Calculated properties

Task: estimate the rev-vdW-DF2//r2SCAN+rVV10 result for the reaction Mg* + NbCl5(g) → [1 Nb in Mg's place, with 3 Cl adsorbed]* + MgCl2(g) at a top Mg atom (originally bonded to 5 O) on bare MgO(100) surface (1.41 nm² surface cell) (remark: not checked against measurements).
Answer: conversion energy ΔE_conv -1.20 eV

Task: estimate the HSE06-D3(BJ)//r2SCAN+rVV10 result for the reaction In* + SiCl4(g) → [1 Si in In's place, with 1 Cl adsorbed]* + InCl3(g) at a top In atom (originally bonded to 5 O) on bare bixbyite In2O3(111) (1.78 nm² cell) (remark: not checked against measurements).
Answer: conversion energy ΔE_conv -1.97 eV

Q: What does r2SCAN+rVV10 give for the reaction Al* + NbCl5(g) → [1 Nb in Al's place, with 2 Cl adsorbed]* + AlCl3(g) at a top Al atom (originally bonded to 3 O) on bare (0001) surface of α-Al2O3 (1.37 nm² surface cell) (remark: not checked against measurements)?
A: The conversion energy ΔE_conv is -2.10 eV.

Q: What does RPBE//r2SCAN+rVV10 give for the reaction Si* + 2 BCl3(g) → [2 B in Si's place, with 2 Cl adsorbed]* + SiCl4(g) at a top Si atom (originally bonded to 4 O) on amorphous SiO2 with 1.4 free OH groups per square nanometre (1.45 nm² surface cell) (remark: not checked against measurements; a state may be metastable; one patch of a glass that a learned potential made; the site is in a strained three-membered ring; the surface is metastable, as it has a lower form)?
A: The conversion energy ΔE_conv is -2.04 eV.

Q: What does rev-vdW-DF2//r2SCAN+rVV10 give for the reaction Ga* + 2 Zn(CH3)2(g) → [2 Zn in Ga's place, with 1 CH3 adsorbed]* + Ga(CH3)3(g) at a top Ga atom (originally bonded to 3 O) on bare β-Ga2O3(010) (1.37 nm² cell) (remark: not checked against measurements; the surface is metastable, as it has a lower form)?
A: The conversion energy ΔE_conv is -2.18 eV.

Q: What does RPBE//r2SCAN+rVV10 give for the reaction La* + SnCl4(g) → [1 Sn in La's place, with 1 Cl adsorbed]* + LaCl3(g) at a top La atom (originally bonded to 6 O) on pristine hexagonal La2O3(0001) (1.20 nm² surface cell) (remark: not checked against measurements)?
A: The conversion energy ΔE_conv is 0.67 eV.

Task: estimate the HSE06-D3(BJ)//r2SCAN+rVV10 result for the reaction Hf* + WCl6(g) → [1 W in Hf's place, with 2 Cl adsorbed]* + HfCl4(g) at a top Hf atom (originally bonded to 5 O) on clean a-HfO2 (1.19 nm² surface cell) (remark: not checked against measurements; one patch of a glass that a learned potential made).
Answer: conversion energy ΔE_conv -3.66 eV

Task: estimate the ωB97M-V//r2SCAN+rVV10 result for the reaction Zn* + BCl3(g) → [1 B in Zn's place, with 1 Cl adsorbed]* + ZnCl2(g) at a top Zn atom (originally bonded to 3 O) on ZnO(10-10) (wurtzite, P6_3mc, bare surface) (1.34 nm² surface cell) (remark: not checked against measurements).
Answer: conversion energy ΔE_conv -3.24 eV